DFT results

PBEsol predicts that tetragonal ordered Hf0.5Zr0.5O2 (P-4m2) (biaxially strained by -1.6% in the (001) plane) has a softest optical mode frequency at q = 0 (negative if unstable) of 121.7 cm-1 and an ε_∞ (isotropic average) of 5.356. MACE-MPA-0 (machine-learned potential) gives B2 NiAl (Pm-3m) (+1.5% biaxial strain in the (001) plane, other dimensions held) a softest optical mode frequency at q = 0 (negative if unstable) of 253.8 cm-1. SevenNet-0 (machine-learned potential) predicts that tetragonal BaAl2HfO6 (I-42m) has a softest optical mode frequency at q = 0 (negative if unstable) of -214.0 cm-1. PBE gives YAgOS (I-4m2) a softest optical mode frequency at q = 0 (negative if unstable) of -246.5 cm-1. PET-MAD-S 1.6 (machine-learned potential) predicts that rhombohedral BaHfPBi (R3m) has a softest optical mode frequency at q = 0 (negative if unstable) of 80.07 cm-1. PET-OMat-S (machine-learned potential) predicts that rhombohedral Cu2AgAl2 (R-3m) has a softest optical mode frequency at q = 0 (negative if unstable) of 72.82 cm-1. PET-OMAD-S (machine-learned potential) gives trigonal Ti3AlN4 (P3m1) a softest optical mode frequency at q = 0 (negative if unstable) of 126.9 cm-1. revPBE+D3 predicts that chalcopyrite MgSiN2 has a softest optical mode frequency at q = 0 (negative if unstable) of 300.2 cm-1. LDA predicts that InAlPAs (P3m1) (on the lattice of InGaPAs) has a softest optical mode frequency at q = 0 (negative if unstable) of 59.99 cm-1. PBEsol+D3 gives In3GaAs2Sb2 (P-4m2) a softest optical mode frequency at q = 0 (negative if unstable) of 40.29 cm-1. PBEsol gives cubic ordered Mg0.75Cd0.25O (Pm-3m) (biaxially strained by -2% in the (001) plane) a softest optical mode frequency at q = 0 (negative if unstable) of 106.3 cm-1, an ε_∞ (isotropic average) of 3.900, a directionally averaged long-wavelength refractive index of 1.975 and a signed birefringence (n_ε − n_ω) of 0.015. PBEsol gives monoclinic ZnSnS2 (Pm) a softest optical mode frequency at q = 0 (negative if unstable) of 74.47 cm-1. Stillinger-Weber (force field) gives CdZn2Te3 (P63mc) a softest optical mode frequency at q = 0 (negative if unstable) of 24.49 cm-1. MACE-MPA-0 (machine-learned potential) gives trigonal TaCo2Cu (P3m1) a softest optical mode frequency at q = 0 (negative if unstable) of 56.23 cm-1. PET-OMAD-S (machine-learned potential) predicts that tetragonal Ga3As2Sb (I-4m2) has a softest optical mode frequency at q = 0 (negative if unstable) of 60.75 cm-1. PW91 gives vacancy-ordered double perovskite Cs2TiCl6 a softest optical mode frequency at q = 0 (negative if unstable) of 38.14 cm-1.